compound	system	method	remark	result
amorphous phase of InGaZnO₄ (270 K/ps quench)	Zn atom (bonded to 3 O and 1 H; to 4 O without the defect; 1.79 Å from the defect) at an O vacancy holding one H (charge +1; as H on metal; the missing O was bonded to 1 In, 1 Ga and 2 Zn; nearest metals Ga at 1.9 Å, In at 2.2 Å, Zn at 2.3 Å, Zn at 2.5 Å and Zn at 3.6 Å)	LAK on r²SCAN geometries	such values missed their lab check; a learned potential made the glass; includes a lasting rearrangement of the glass	quadrupole coupling C_Q of ⁶⁷Zn -32.0 MHz
amorphous In-Ga-Zn oxide (In:Ga:Zn = 2:1:1)	Zn atom (neighbours O at 1.91, 1.91 and 1.98 Å; H at 1.74 Å; nearest metal Zn at 3.03 Å; 1.74 Å from the defect) at an O vacancy holding one H (charge +1; as H on metal; the missing O was bonded to 3 In and 1 Zn; nearest metals Zn at 1.9 Å, In at 2.1 Å, In at 2.5 Å, In at 2.6 Å and Zn at 3.5 Å)	HSE06 on r²SCAN geometries	such values missed their lab check; a learned potential made the glass	quadrupole coupling C_Q of ⁶⁷Zn -18.4 MHz; field-gradient asymmetry η 0.86